Calculated properties

At the AM05 level, triclinic ordered PdTe0.5Se0.5S (space group P1, No. 1) (ordered, space group P1, 56% unlike pairs) (remark: doubtful: it includes the strain energy of another functional's geometry) shows an energy relative to the P21 order of 1.968 meV/atom.